A phosphorus–chlorine defect pair (PSi–ClC) in 4H-SiC (4H polytype, charge +1, spin 1/2, on the hexagonal site of C and the hexagonal site of Si, about Cs symmetry, nucleus: Si with 3 C at 1.83 Å and 1 Cl at 2.46 Å, with the most spin) was studied in HSE06 (remark: the isotropic part lacks core polarization), where its ²⁹Si isotropic hyperfine coupling constant equals -99.2 MHz and its ²⁹Si anisotropic HFCC A_aniso (A∥ = A_iso + 2A_aniso) equals -43.6 MHz.